First-principles data

formula	symmetry	case	functional	result
Pb4Cd2S3Se3	C2/m	+2.25% uniaxial strain along [010]	HSE06	longest Pb–neighbour distance in the first coordination sphere 3.147 angstrom; mean transverse strain ε_trans -0.660 %
Ag₃Rb₃Sb₂	R3̄m	-	PBEsol	static dielectric constant ε0 13.2